DFT results

NaRhTe2 in P-3m1
functional: HSE06 hybrid DFT
computed band gap: 0.7 eV

Ag₂MgSiTe₄ in I4̄2m, #121
functional: HSE06 hybrid DFT
computed least direct gap: 1.43 eV
computed band gap with spin-orbit coupling: 1.20 eV
computed least direct gap with spin-orbit coupling: 1.20 eV

Sc6PN2S3 in C2/m
functional: r2SCAN meta-GGA
energy of formation: -2.0 eV per atom

La3MgAlS7 in P63
functional: r2SCAN shifted to the HSE06 gap
onset of direct absorption at 1 per μm: 3.71 eV
computed onset above band gap: 0.35 eV
onset of direct absorption at 10 per μm: 4.07 eV
direct absorption at 589 nm: 0.00 per μm
efficiency of an ideal solar cell 0.5 μm thick by direct absorption: 0.4 %

Pb₄SeCl₆ in Cm, #8
functional: r2SCAN+rVV10
nearest neighbours (Pb–Cl): 2.85 Å
nearest neighbours (Pb–Se): 2.87 Å

Y₂CuInTe₄ in Cmcm, #63
functional: r2SCAN+rVV10
bulk modulus: 42 GPa

Cs₂NbAtBr₅ in Fmm2, #42
functional: r2SCAN+rVV10
remark: One compound that might be among its lowest competing phases, Nb12At21Br (structure by analogy, space group Pcc2, with 68 atoms in its primitive cell), went uncalculated, so the energy above the hull may be too low
energy above hull: 13 meV/atom

RbBi(SeO₄)₂ in P3̄, #147
functional: r2SCAN meta-GGA
nearest neighbours (Se–O): 1.62 Å
nearest neighbours (Bi–O): 2.34 Å
nearest neighbours (Rb–O): 3.14 Å

Mg₄IrPdSi₂ in P6̄m2, #187
functional: r2SCAN meta-GGA
states at the Fermi level per eV per atom of its element (Ir 5d): 0.20
states at the Fermi level per eV per atom of its element (Pd 4d): 0.11
states at the Fermi level per eV per atom of its element (Si 3p): 0.28

ZnTaNbO₆ in P3̄1c, #163
functional: r2SCAN meta-GGA
mean Bader charge (Zn): 1.46 e
mean Bader charge (Ta): 2.98 e
mean Bader charge (Nb): 2.85 e
mean Bader charge (O): -1.21 e

MgPd₄Sn in C2/m, #12
functional: r2SCAN meta-GGA
electrons per atom (filled shells, Pd 4d): 9.5
band centre from the Fermi level (filled shells, Pd 4d): -2.82 eV
electrons per atom (filled shells, Sn 5s): 1.4
band centre from the Fermi level (filled shells, Sn 5s): -8.19 eV
electrons per atom (filled shells, Sn 5p): 2.7
band centre from the Fermi level (filled shells, Sn 5p): -4.02 eV

Zr₃RuRh₂ in P4/mmm, #123
functional: r2SCAN meta-GGA
shear modulus: 41.3 GPa
Young's modulus: 115 GPa
Poisson ratio: 0.39
density: 9.17 g/cm³
hydrostatic bulk modulus: 181 GPa
universal anisotropy index: 0.84

Sc₄Pd₂AuGa in R3̄m, #166
functional: r2SCAN meta-GGA
states at Fermi level with spin-orbit coupling: 0.60 per eV per atom

Na₃BaSr₂BiAs₂ in Amm2, #38
functional: r2SCAN+rVV10
field gradient Vzz (As): 1.73 ×10²¹ V/m²
field gradient's asymmetry (As): 0.02
quadrupole coupling size (As): 13.0 MHz
highest NQR line (As): 6.50 MHz

Zn₂Al₂S₅ in P2₁, #4
functional: HSE06 hybrid DFT
computed least direct gap: 4.27 eV
computed band gap with spin-orbit coupling: 4.27 eV

Tl2AgGdI6 in P-3
functional: r2SCAN+rVV10
energy of formation: -1.0 eV per atom

BaPtCuGa5 in Imm2
functional: r2SCAN meta-GGA
mean Bader basin volume (Ba): 25.4 Å³
mean Bader basin volume (Pt): 24.3 Å³
mean Bader basin volume (Cu): 16.2 Å³
mean Bader basin volume (Ga): 17.7 Å³

KNaPuSe₃ in P2₁/m, #11
functional: r2SCAN+rVV10
sizes of spin moments (with spin-orbit coupling, Pu): 3.96 μB
net spin moment (with spin-orbit coupling): 3.87 μB per formula unit

Mg₂AgGa₂ in P4/mbm, #127
functional: r2SCAN meta-GGA
plasma frequency: 6.22 eV
rms Fermi velocity: 9.75 ×10⁵ m/s
resistivity times mean free path: 13.2 ×10⁻¹⁶ Ω m²
lowest plasma frequency: 5.49 eV
highest plasma frequency: 7.47 eV
resistivity times mean free path along best axis: 9.82 ×10⁻¹⁶ Ω m²

La2Ir2Cu in Immm
functional: r2SCAN meta-GGA
resistivity times mean free path along worst axis: 22.9 ×10⁻¹⁶ Ω m²

YFe₄Zn₈ in I4/mmm, #139
functional: r2SCAN meta-GGA
net moment: 0.0 μB per atom

Tl₃YSb₂S₆ in C2/m, #12
functional: r2SCAN+rVV10
electrons per atom (filled shells, Sb 5p): 2.2
electrons per atom (filled shells, S 3p): 4.7
band centre from the valence band top (filled shells, S 3p): -2.59 eV

HfS2 in Fd-3m
functional: r2SCAN meta-GGA
shear modulus: 33.2 GPa
Young's modulus: 80.9 GPa
Poisson ratio: 0.22
density: 5.80 g/cm³
hydrostatic bulk modulus: 47.9 GPa
universal anisotropy index: 0.40
lab value: HfS2 (P-3m1): density = 6.03 g/cm³, bulk modulus = 31.9 GPa

YScS3 in Pnma
functional: r2SCAN with spin–orbit coupling
valence spin splitting: 0.00 meV
valence spin splitting coefficient α: 0.00 eV Å
conduction spin splitting: 0.00 meV
conduction spin splitting coefficient α: 0.00 eV Å

KNa₂AlH₆ in R3, #146
functional: r2SCAN meta-GGA
volume: 13 Å³ per atom

LiPaF₆ in R3̄, #148
functional: r2SCAN with spin–orbit coupling
valence spin splitting: 0.00 meV
valence spin splitting coefficient α: 0.00 eV Å
conduction spin splitting: 0.00 meV
conduction spin splitting coefficient α: 0.00 eV Å

YRhAl in Pnma, #62
functional: r2SCAN meta-GGA
energy of formation: -0.9 eV per atom

C4H12FeN10S4 in P-1
functional: HSE06 hybrid DFT
computed least direct gap: 3.90 eV
computed band gap with spin-orbit coupling: 3.90 eV

C8H10FN3O5 in P21
functional: r2SCAN+rVV10
nearest neighbours (C–F): 1.39 Å

La2Al2Si in Cmcm
functional: r2SCAN meta-GGA
plasma frequency: 2.72 eV
rms Fermi velocity: 4.26 ×10⁵ m/s
resistivity times mean free path: 29.4 ×10⁻¹⁶ Ω m²
lowest plasma frequency: 1.76 eV
highest plasma frequency: 3.78 eV
resistivity times mean free path along best axis: 15.4 ×10⁻¹⁶ Ω m²

C₁₄H₂₄N₆Rb₂ in P1̄, #2
functional: r2SCAN+rVV10
mean Bader charge (Rb): 0.84 e
mean Bader charge (C): 0.17 e
mean Bader charge (N): -1.19 e
mean Bader charge (H): 0.13 e

Mo₂Mn₆P₃ in Pmmn, #59
functional: r2SCAN meta-GGA
electrons per atom (filled shells, Mo 4d): 5.5
band centre from the Fermi level (filled shells, Mo 4d): -2.91 eV
electrons per atom (filled shells, Mn 3d): 5.8
band centre from the Fermi level (filled shells, Mn 3d): -2.56 eV
electrons per atom (filled shells, P 3p): 3.7
band centre from the Fermi level (filled shells, P 3p): -5.53 eV